Au4ZrY (P4/mmm) by r²SCAN -> Y 4d PDOS per atom integrated over occupied states 2.3, band center ε_4d − EF of occupied Y states -3.04 eV, Zr 4d PDOS per atom integrated over occupied states 3.1, band center ε_4d − EF of occupied Zr states -2.96 eV, Au 5d PDOS per atom integrated over occupied states 9.6, band center ε_5d − EF of occupied Au states -5.10 eV
FeHfC (P-62m) by r²SCAN -> Hf 5d PDOS per atom integrated over occupied states 3.1, band center ε_5d − EF of occupied Hf states -3.59 eV, Fe 3d PDOS per atom integrated over occupied states 6.8, band center ε_3d − EF of occupied Fe states -2.23 eV, C 2p PDOS per atom integrated over occupied states 3.4, band center ε_2p − EF of occupied C states -4.30 eV
PtIrWV (Pmmm) by r²SCAN -> Pt 5d PDOS per atom integrated over occupied states 8.7, band center ε_5d − EF of occupied Pt states -4.65 eV
RuMn2Ti3Si3 (Amm2) by r²SCAN -> Ti 3d PDOS per atom integrated over occupied states 3.0, band center ε_3d − EF of occupied Ti states -2.08 eV, Mn 3d PDOS per atom integrated over occupied states 5.9, band center ε_3d − EF of occupied Mn states -2.16 eV, Ru 4d PDOS per atom integrated over occupied states 7.5, band center ε_4d − EF of occupied Ru states -3.05 eV
PdCrLa2As2O2 (P-4m2) by r²SCAN -> La 5d PDOS per atom integrated over occupied states 1.4, band center ε_5d − EF of occupied La states -4.27 eV, La 4f PDOS per atom integrated over occupied states 0.2, band center ε_4f − EF of occupied La states -3.37 eV, Cr 3d PDOS per atom integrated over occupied states 5.0, band center ε_3d − EF of occupied Cr states -2.20 eV
Cu5F8 (C2/m) by r2SCAN+U -> Cu 3d PDOS per atom integrated over occupied states 9.4, centroid of the occupied Cu 3d PDOS (E_VBM = 0) -2.92 eV, F 2p PDOS per atom integrated over occupied states 5.7, centroid of the occupied F 2p PDOS (E_VBM = 0) -5.13 eV
Ga3CuY3Ge2 (P-62m) by r²SCAN -> Y 4d PDOS per atom integrated over occupied states 2.2, band center ε_4d − EF of occupied Y states -2.68 eV, Cu 3d PDOS per atom integrated over occupied states 9.7, band center ε_3d − EF of occupied Cu states -3.74 eV, Ga 4s PDOS per atom integrated over occupied states 1.1, band center ε_4s − EF of occupied Ga states -6.61 eV
BiCoSbO6 (P42nm) by r2SCAN+U -> Sb 5s PDOS per atom integrated over occupied states 0.7, band center ε_5s − EF of occupied Sb states -8.76 eV, Sb 5p PDOS per atom integrated over occupied states 1.0, band center ε_5p − EF of occupied Sb states -5.35 eV, O 2p PDOS per atom integrated over occupied states 5.0, band center ε_2p − EF of occupied O states -3.24 eV
η-carbide Ni2Mo4C by r²SCAN -> Mo 4d PDOS per atom integrated over occupied states 5.2, band center ε_4d − EF of occupied Mo states -3.12 eV, Ni 3d PDOS per atom integrated over occupied states 8.7, band center ε_3d − EF of occupied Ni states -2.56 eV, C 2p PDOS per atom integrated over occupied states 3.2, band center ε_2p − EF of occupied C states -5.20 eV
PtPdHfMg (F-43m) by r²SCAN -> Hf 5d PDOS per atom integrated over occupied states 3.0, band center ε_5d − EF of occupied Hf states -3.17 eV, Pd 4d PDOS per atom integrated over occupied states 9.3, band center ε_4d − EF of occupied Pd states -3.70 eV, Pt 5d PDOS per atom integrated over occupied states 9.0, band center ε_5d − EF of occupied Pt states -3.98 eV
Ga2RhZr2 (C2/m) by r²SCAN -> Ga 4p PDOS per atom integrated over occupied states 2.4, band center ε_4p − EF of occupied Ga states -2.60 eV
SnSbTe3 (P2_1/m) by r2SCAN+rVV10 -> Te 5s PDOS per atom integrated over occupied states 1.8, band center ε_5s − EF of occupied Te states -11.14 eV, Te 5p PDOS per atom integrated over occupied states 4.2, band center ε_5p − EF of occupied Te states -2.63 eV
Sn4Pd15Sb (P4/mmm) by r²SCAN -> Pd 4d PDOS per atom integrated over occupied states 9.4, band center ε_4d − EF of occupied Pd states -3.06 eV, Sn 5s PDOS per atom integrated over occupied states 1.4, band center ε_5s − EF of occupied Sn states -7.84 eV, Sn 5p PDOS per atom integrated over occupied states 2.4, band center ε_5p − EF of occupied Sn states -4.52 eV
Pt8PdRh4 (C2/m) by r²SCAN -> Rh 4d PDOS per atom integrated over occupied states 8.2, band center ε_4d − EF of occupied Rh states -2.73 eV, Pd 4d PDOS per atom integrated over occupied states 9.2, band center ε_4d − EF of occupied Pd states -3.01 eV, Pt 5d PDOS per atom integrated over occupied states 8.9, band center ε_5d − EF of occupied Pt states -3.55 eV
Ir2Rh4La (I4/mmm) by r²SCAN -> Ir 5d PDOS per atom integrated over occupied states 7.8, band center ε_5d − EF of occupied Ir states -3.29 eV
Sn2FeTi6 (P-62m) by r²SCAN -> Sn 5p PDOS per atom integrated over occupied states 3.2, band center ε_5p − EF of occupied Sn states -3.01 eV
Pb3Zr5As (P6_3/mcm) by r²SCAN -> Zr 4d PDOS per atom integrated over occupied states 3.1, band center ε_4d − EF of occupied Zr states -1.86 eV, Pb 6s PDOS per atom integrated over occupied states 1.4, band center ε_6s − EF of occupied Pb states -9.24 eV, Pb 6p PDOS per atom integrated over occupied states 2.9, band center ε_6p − EF of occupied Pb states -2.62 eV
VMnCa2O6 (P2_1/m) by r2SCAN+U -> Mn 3d PDOS per atom integrated over occupied states 4.9, centroid of the occupied Mn 3d PDOS (E_VBM = 0) -3.71 eV, V 3d PDOS per atom integrated over occupied states 2.8, centroid of the occupied V 3d PDOS (E_VBM = 0) -4.55 eV, O 2p PDOS per atom integrated over occupied states 5.1, centroid of the occupied O 2p PDOS (E_VBM = 0) -3.16 eV
BaCoSi2 (Pmmn) by r²SCAN -> Ba 5p PDOS per atom integrated over occupied states 5.9, band center ε_5p − EF of occupied Ba states -13.64 eV, Co 3d PDOS per atom integrated over occupied states 8.1, band center ε_3d − EF of occupied Co states -1.80 eV, Si 3p PDOS per atom integrated over occupied states 3.2, band center ε_3p − EF of occupied Si states -3.57 eV
Ir4CoLa2As3 (P-4m2) by r²SCAN -> Ir 5d PDOS per atom integrated over occupied states 7.9, band center ε_5d − EF of occupied Ir states -3.36 eV, As 4s PDOS per atom integrated over occupied states 1.5, band center ε_4s − EF of occupied As states -12.58 eV, As 4p PDOS per atom integrated over occupied states 3.5, band center ε_4p − EF of occupied As states -5.10 eV
ZnAuLaGe2 (I-4m2) by r²SCAN -> La 5d PDOS per atom integrated over occupied states 2.2, band center ε_5d − EF of occupied La states -3.20 eV, La 4f PDOS per atom integrated over occupied states 0.2, band center ε_4f − EF of occupied La states -1.82 eV, Au 5d PDOS per atom integrated over occupied states 9.6, band center ε_5d − EF of occupied Au states -5.72 eV
RhGdSi3 (I4mm) by r²SCAN -> Si 3p PDOS per atom integrated over occupied states 2.7, band center ε_3p − EF of occupied Si states -4.23 eV
KGdBeSe3 (Cmcm) by r2SCAN+rVV10 -> K 3p PDOS per atom integrated over occupied states 6.0, centroid of the occupied K 3p PDOS (E_VBM = 0) -13.19 eV, Gd 5d PDOS per atom integrated over occupied states 1.8, Gd 4f PDOS per atom integrated over occupied states 7.1, centroid of the occupied Gd 4f PDOS (E_VBM = 0) -4.24 eV, Se 4p PDOS per atom integrated over occupied states 4.7
CeFe4Al8 (I4/mmm) by r²SCAN -> Ce 5d PDOS per atom integrated over occupied states 2.9, band center ε_5d − EF of occupied Ce states -2.64 eV, Ce 4f PDOS per atom integrated over occupied states 1.0, band center ε_4f − EF of occupied Ce states -0.60 eV, Fe 3d PDOS per atom integrated over occupied states 6.9, band center ε_3d − EF of occupied Fe states -2.19 eV
Ta3Nb3Sb2 (Pmm2) by r²SCAN -> Ta 5d PDOS per atom integrated over occupied states 4.1, band center ε_5d − EF of occupied Ta states -2.03 eV, Nb 4d PDOS per atom integrated over occupied states 4.4, band center ε_4d − EF of occupied Nb states -1.99 eV, Sb 5s PDOS per atom integrated over occupied states 1.3, band center ε_5s − EF of occupied Sb states -10.86 eV
NiP3O9 (P212121) by r2SCAN+U -> Ni 3d PDOS per atom integrated over occupied states 8.0, centroid of the occupied Ni 3d PDOS (E_VBM = 0) -3.03 eV, P 3p PDOS per atom integrated over occupied states 1.1, centroid of the occupied P 3p PDOS (E_VBM = 0) -5.73 eV, O 2p PDOS per atom integrated over occupied states 5.0, centroid of the occupied O 2p PDOS (E_VBM = 0) -2.99 eV
TaAgO3 (R-3c) by r²SCAN -> Ag 4d PDOS per atom integrated over occupied states 9.9, centroid of the occupied Ag 4d PDOS (E_VBM = 0) -1.25 eV, Ta 5d PDOS per atom integrated over occupied states 2.3, centroid of the occupied Ta 5d PDOS (E_VBM = 0) -4.59 eV, O 2p PDOS per atom integrated over occupied states 5.0, centroid of the occupied O 2p PDOS (E_VBM = 0) -3.14 eV
Ca2Ir5Ga4 (Fmmm) by r²SCAN -> Ir 5d PDOS per atom integrated over occupied states 8.2, band center ε_5d − EF of occupied Ir states -2.40 eV, Ga 4s PDOS per atom integrated over occupied states 1.2, band center ε_4s − EF of occupied Ga states -7.02 eV, Ga 4p PDOS per atom integrated over occupied states 2.3, band center ε_4p − EF of occupied Ga states -3.46 eV
SrCaCuTe3 (Cmcm) by r2SCAN+rVV10 -> Cu 3d PDOS per atom integrated over occupied states 9.8, band center ε_3d − EF of occupied Cu states -2.27 eV, Te 5s PDOS per atom integrated over occupied states 1.8, band center ε_5s − EF of occupied Te states -10.45 eV, Te 5p PDOS per atom integrated over occupied states 5.1, band center ε_5p − EF of occupied Te states -1.93 eV
AuPt2Ni3 (P4/mmm) by r²SCAN -> Ni 3d PDOS per atom integrated over occupied states 8.8, band center ε_3d − EF of occupied Ni states -1.86 eV, Pt 5d PDOS per atom integrated over occupied states 9.0, band center ε_5d − EF of occupied Pt states -3.73 eV, Au 5d PDOS per atom integrated over occupied states 9.7, band center ε_5d − EF of occupied Au states -4.91 eV
Ba2Ga3Al4Si (P-4m2) by r²SCAN -> Ba 5p PDOS per atom integrated over occupied states 5.9, band center ε_5p − EF of occupied Ba states -13.72 eV, Ga 4s PDOS per atom integrated over occupied states 1.1, band center ε_4s − EF of occupied Ga states -6.59 eV, Ga 4p PDOS per atom integrated over occupied states 2.6, band center ε_4p − EF of occupied Ga states -2.87 eV
Zn4Cu3PdLa2 (P-4m2) by r²SCAN -> Cu 3d PDOS per atom integrated over occupied states 9.8, band center ε_3d − EF of occupied Cu states -3.12 eV, Zn 3d PDOS per atom integrated over occupied states 10, band center ε_3d − EF of occupied Zn states -7.36 eV